Simulation summary

Crystal & Case & Method & Remark & Result \\
\hline
CuAu-I Ga$_{0.5}$Al$_{0.5}$As & phosphorus incorporated on the arsenic sublattice, ordered alloy, elemental reference states for all atomic chemical potentials & r2SCAN with HSE06 band edges & not checked against measurements & formation energy with Fermi level in mid gap -0.15 eV; most stable charge with Fermi level in mid gap 0.00 e \\
tetragonal (P42/nmc) Hf0.5Zr0.5O2 with Ge on 3.12% of the cation sites and uncompensated vacancies on 1.56% of the O sites & stress-free, one quasi-random Zr16Hf15GeO63 cell & r2SCAN+rVV10 & the tetragonal cell is distorted, and is tetragonal only on average; the atoms moved further after the cell was relaxed, which leaves some stress & density 8.142 g/cm³; effective polar phonon frequency 239 cm-1 \\
V_O in low-density a-InGaZnO$_4$ (5.53 g/cm³) & E$_F$ at CBM, ½O$_2$ as reference state, 168-atom structure no. 7 & HSE06 (relaxed in HSE06) & a learned potential made the glass; not checked against measurements & formation energy at the most stable site (charge +2) 2.40 eV \\
amorphous oxide with a metal composition of In:Ga:Zn = 4:2:3 & O atom (bonded to 1 In, 1 Ga and 2 Zn at 1.85 to 2.24 Å), defect-free, melt-quenched sample 5 & LAK on r2SCAN geometries & such values missed their lab check; a learned potential made the glass & quadrupole coupling C_Q of ¹⁷O -2.18 MHz \\
the reaction SiHCl* → SiCl* + H* on Rh(211) & - & harmonic transition-state theory on RPBE//rev-vdW-DF2 & - & log10 of the forward rate constant in s⁻¹ (200 °C) 11.0; log10 of the forward rate constant in s⁻¹ (300 °C) 11.3; log10 of the forward rate constant in s⁻¹ (400 °C) 11.6; log10 of the backward rate constant in s⁻¹ (300 °C, per site at unit coverages) 0.1 \\
gas-phase dissociative ionization e⁻ + MoCl(NCMe) → Mo(NCMe)⁺ (rearranged) + Cl + 2 e⁻ & NCMe: acetonitrile & PBE0-D3(BJ)//ωB97X-D3(BJ) & not checked against measurements; a ground state's spin is unsure & thermochemical threshold energy at 0 K 10.15 eV \\
SiOCl(OH) → SiOCl + OH (gas phase) & - & r2SCAN-D4//ωB97X-D3(BJ) & not checked against measurements & bond dissociation energy at 0 K 5.03 eV \\
H$_2$S adsorbed on the clean anatase TiO$_2$(001) surface & coverage 0.78 per nm², reacted: split into SH (on Ti) and H (on O), 1 S-H bond opened & ωB97M-V//r2SCAN+rVV10 & not checked against measurements; the real surface's reconstruction is left out; other products may be lower & reactive adsorption energy from the gas (negative if exothermic) -1.57 eV \\